crystal; symmetry; method; computed energy band gap [eV]
La₂ThN₃Cl; R3m; r²SCANh; 2.67
K2Ba(O2)2; Ibam; HSE06; 4.73
Au₂SbS₂; C2/m; HSE06; 1.24
K₂Nb₃Tc₃Te₆; P6̄; r²SCAN+rVV10; 0.61